{"compound": "MoZn3", "space_group": "Pm-3m, No. 221", "method": "r2SCAN", "cell volume per atom [Å³ per atom]": 14.0}
{"compound": "TaMn2Fe6", "space_group": "I41/amd, No. 141", "method": "r2SCAN", "cell volume per atom [Å³ per atom]": 12.8}